Calculated properties

## tetragonal InLiO$_{2}$, ε$_{biax}$ = +2.4% in the (001) plane, all other strains zero
DFT (PBE) results
remark: without LO-TO splitting
highest zone-center phonon: 472 cm⁻¹

## ordered AlP$_{0.5}$As$_{0.5}$ [No. 156]
GW (G0W0 from LDA) results
calculated band gap: 2.21 eV

## ZnCuS$_{2}$ [No. 115]
DFT (PBE) results
density of states within about 0.2 eV of the Fermi level: 0.683 states/eV per atom
mean Fermi velocity: 3.214 10⁵ m/s

## PdMo$_{3}$ [No. 221], in the Mo$_{3}$Ni lattice
EAM (force field) results
bulk modulus: 150 GPa

## ordered Si$_{0.5}$Sn$_{0.5}$ [No. 51]
GFN1-xTB (tight binding) results
lowest optical phonon at the zone centre (negative if imaginary): 18.20 cm⁻¹

## ordered Hf$_{0.25}$Ti$_{0.75}$Si [No. 6], biaxial ε$_{∥}$ = -1%, (001) plane
DFT (PBEsol) results
density of states within about 0.2 eV of the Fermi level: 0.290 states/eV per atom
energy relative to the unstrained cell: 3.197 meV/atom
mean in-plane stress, positive in tension: -2.999 GPa

## In$_{3}$ScO$_{6}$ [No. 146], biaxial ε$_{∥}$ = -0.8%, (0001) plane
DFT (PBE) results
remark: doubtful
hole mass (harmonic mean over directions): 2.093 m_e

## Ca$_{2}$Na$_{4}$CS$_{2}$ [No. 123]
DFT (PBE) results
remark: without LO-TO splitting
highest zone-center phonon: 327 cm⁻¹

## MgSnZn2O4 [C2/m]
DFT-LDA results
remark: doubtful: it includes the strain energy of another functional's geometry
formation energy: -1.78 eV per atom

## KI [No. 194], at 3 GPa
PBE+D3(BJ) results
lowest optical phonon at the zone centre (negative if imaginary): 68.68 cm⁻¹

## Ge2Si [C2/m], +0.5% biaxial strain in the (010) plane
DFT (PBEsol) results
longest distance from Si to its first shell of neighbours: 2.421 Å
strain normal to the (010) plane: -0.237 %

## MnCaSi [No. 129], uniaxial strain ε = +1.5% along [001]
DFT-LDA results
calculated band gap: 0.00 eV

## ordered Cd$_{0.5}$Zn$_{0.5}$WO$_{4}$ [No. 3], biaxial ε$_{∥}$ = +1.5%, (010) plane
DFT (PBEsol) results
remark: doubtful
hole mass (harmonic mean over directions): 1.478 m_e

## AuCsF$_{2}$ [No. 166]
DFT (PBE) results
volume: 21.0 Å³ per atom

## ordered Hf$_{0.5}$Zr$_{0.5}$O$_{2}$ [No. 166]
DFT (PBEsol) results
formation energy: -3.54 eV per atom

## HfRbCsF$_{6}$ [No. 156], uniaxial strain ε = +2% along [11-20]
MACE-MPA-0 (machine-learned potential) results
volume: 20.1 Å³ per atom

## HfZrC2 [Imma]
revPBE results
remark: doubtful: it includes the strain energy of another functional's geometry
energy relative to the R-3m order: 0.125 meV/atom

## ordered Ge$_{0.5}$Si$_{0.5}$C [No. 115]
DFT-LDA results
calculated band gap: 1.44 eV

## CuLaOSe [No. 129], biaxial ε$_{∥}$ = +1%, (110) plane
DFT (PBE) results
remark: doubtful
mean in-plane stress, positive in tension: 1.318 GPa

## MoHfTi$_{2}$C$_{4}$ [No. 10], +3.6% strain along the [001] axis, no transverse cell relaxation
DFT (PBE) results
density of states within about 0.2 eV of the Fermi level: 0.407 states/eV per atom
uniaxial stress, positive in tension: 16.94 GPa

## SnHfO$_{4}$ [No. 65], biaxial ε$_{∥}$ = -2.25%, (001) plane
DFT (PBEsol) results
static dielectric constant: 17.1

## ordered Na$_{0.5}$Li$_{2.5}$P [No. 156], biaxial ε$_{∥}$ = +1%, (0001) plane
DFT (PBEsol) results
energy relative to the unstrained cell: 0.775 meV/atom
mean in-plane stress, positive in tension: 0.960 GPa

## CdZnO2 [R-3m]
DFT (PBE) results
remark: doubtful
density of states within about 0.2 eV of the Fermi level: 0.017 states/eV per atom

## AgBiO2 [C2/m]
revPBE results
remark: doubtful: it includes the strain energy of another functional's geometry
energy relative to the P4mm structure: -231.4 meV/atom